compound & space group & case & method & remark & total magnetic moment per atom [μ_B/atom] \\
\hline
ordered Mn$_{2}$Co$_{4}$AlSn$_{0.5}$Si$_{0.5}$ & C2/m & - & SOGGA & - & 1.1 \\
Ti$_{5}$Fe$_{4}$Rh(110) surface & P4/mmm & 4.2 Å film & r2SCAN & doubtful & 0.3 \\
PuCu$_{2}$Si$_{2}$ & I4/mmm & - & PBEsol & not the ground state & 1.0 \\
Cs$_{2}$CrF$_{6}$ & Fm$\bar{3}$m & - & r2SCAN+rVV10 & - & 0.2 \\